ZrSi3O8 (C2/m)
functional: DFT (PBE)
harmonic average of the effective mass of holes over crystal directions: 1.621 m_0

rhombohedral YAlSe3 (R3c, No. 161)
functional: DFT (PBE)
harmonic average of the effective mass of holes over crystal directions: 0.313 m_0

monoclinic YGaAlN3 (P21, No. 4), [010] axis strained uniaxially by +1.6%
functional: DFT (PBE)
harmonic average of the effective mass of holes over crystal directions: 1.326 m_0
E_strain: 1.803 meV per atom
uniaxial tensile stress (negative in compression): 2.864 GPa

Ti2Si3C5 (P3m1)
functional: DFT-LDA
harmonic average of the effective mass of holes over crystal directions: 0.801 m_0

rhombohedral In4AlP3As2 (R3m, No. 160)
functional: DFT (PBE)
remark: doubtful: the gap is so narrow that the bands may be inverted
harmonic average of the effective mass of holes over crystal directions: 0.084 m_0

tetragonal Sr2MgGe2O7 (P-421m, No. 113), +1% strain along the [001] axis, no transverse cell relaxation
functional: DFT (PBEsol)
remark: doubtful
harmonic average of the effective mass of holes over crystal directions: 5.662 m_0

tetragonal Li2PbGeS4 (I-4, No. 82), (001) in-plane biaxial strain of -3%, no out-of-plane cell relaxation
functional: PBE+D3(BJ)
harmonic average of the effective mass of holes over crystal directions: 0.905 m_0

rhombohedral Bi3SbTe6 (R3m, No. 160), -1.6% biaxial strain parallel to (0001)
functional: PBE+D3
remark: doubtful: the gap is so narrow that the bands may be inverted
harmonic average of the effective mass of holes over crystal directions: 0.070 m_0

monoclinic MgSiO3 (C2/m, No. 12), (001) in-plane biaxial strain of +2%, no out-of-plane cell relaxation
functional: DFT (PBEsol)
remark: doubtful
harmonic average of the effective mass of holes over crystal directions: 5.573 m_0

monoclinic TiSiN2O (Cc, No. 9)
functional: DFT (PBE)
remark: doubtful
harmonic average of the effective mass of holes over crystal directions: 2.265 m_0

orthorhombic Li2SO4 (Cmcm, No. 63)
functional: DFT (PBEsol)
harmonic average of the effective mass of holes over crystal directions: 2.243 m_0

rhombohedral AlInN2 (R-3m, No. 166)
functional: WC
remark: doubtful
harmonic average of the effective mass of holes over crystal directions: 0.702 m_0

monoclinic Si5GeN8 (Pm, No. 6), +3% biaxial strain parallel to (001)
functional: GFN1-xTB (tight binding)
harmonic average of the effective mass of holes over crystal directions: 1.802 m_0
E_strain: 19.98 meV per atom
half-trace of the in-plane stress tensor (compression negative): 9.012 GPa

orthorhombic CSiO4 (Imm2, No. 44), under 7.5 GPa pressure
functional: DFT (PBE)
harmonic average of the effective mass of holes over crystal directions: 1.587 m_0

rhombohedral SnGe2N4 (R3m, No. 160), under +2.4% shear between [1-100] and [11-20]
functional: DFT (PBEsol)
remark: doubtful
harmonic average of the effective mass of holes over crystal directions: 1.114 m_0

monoclinic Sc2GaAl3N6 (Cm, No. 8)
functional: DFT-LDA
remark: doubtful
harmonic average of the effective mass of holes over crystal directions: 2.767 m_0

rhombohedral PbBi2SnO6 (R3, No. 146)
functional: DFT (r2SCAN)
harmonic average of the effective mass of holes over crystal directions: 1.278 m_0

trigonal Se (P3121, No. 152), [0001] axis strained uniaxially by +0.5%
functional: PBE+D3(BJ)
harmonic average of the effective mass of holes over crystal directions: 0.235 m_0
measured: unstrained Se (trigonal, P3121): hole mass = 1.4 m_e (density-of-states)

trigonal LaY2LuO6 (P3m1, No. 156)
functional: WC
remark: doubtful
harmonic average of the effective mass of holes over crystal directions: 1.297 m_0

monoclinic La2AlLuO6 (Pm, No. 6), (001) in-plane biaxial strain of +1.6%, no out-of-plane cell relaxation
functional: DFT (PBE)
remark: doubtful
harmonic average of the effective mass of holes over crystal directions: 3.073 m_0
E_strain: 6.309 meV per atom

monoclinic SiO2 (Cc, No. 9)
functional: DFT-LDA
remark: doubtful
harmonic average of the effective mass of holes over crystal directions: 2.421 m_0

monoclinic GaAl3As4 (Pm, No. 6)
functional: DFT (PBE)
harmonic average of the effective mass of holes over crystal directions: 0.213 m_0

tetragonal AgSbO2 (P4mm, No. 99)
functional: DFT (r2SCAN)
harmonic average of the effective mass of holes over crystal directions: 0.701 m_0

monoclinic GeSi3O8 (P2/m, No. 10)
functional: DFT (PBEsol)
harmonic average of the effective mass of holes over crystal directions: 1.259 m_0

monoclinic MgCd2ZnO4 (Pm, No. 6)
functional: DFT (PBEsol)
harmonic average of the effective mass of holes over crystal directions: 0.375 m_0

HfSi3O8 (C2), at 9 GPa
functional: DFT (PBE)
remark: doubtful
harmonic average of the effective mass of holes over crystal directions: 1.517 m_0

In3GaO6 (R3), +4.5% shear strain between [11-20] and [0001]
functional: DFT (PBE)
remark: doubtful
harmonic average of the effective mass of holes over crystal directions: 1.626 m_0

monoclinic CuP2 (P21/c, No. 14), under +1.5% shear between [010] and [001]
functional: DFT (PBE)
remark: doubtful
harmonic average of the effective mass of holes over crystal directions: 0.413 m_0

tetragonal WMoO6 (P4cc, No. 103), [001] axis strained uniaxially by +0.75%
functional: DFT (PBEsol)
remark: doubtful
harmonic average of the effective mass of holes over crystal directions: 1.823 m_0

tetragonal LiBaGaP2 (I-4m2, No. 119), +2% strain along the [001] axis, no transverse cell relaxation
functional: PBE+D3
harmonic average of the effective mass of holes over crystal directions: 0.246 m_0
E_strain: 2.310 meV per atom
uniaxial tensile stress (negative in compression): 1.798 GPa

orthorhombic Li2SiO3 (Cmc21, No. 36)
functional: DFT (PBEsol)
harmonic average of the effective mass of holes over crystal directions: 2.359 m_0

hexagonal Mg4Ga2O7 (P63/mmc, No. 194)
functional: DFT (PBEsol)
harmonic average of the effective mass of holes over crystal directions: 2.530 m_0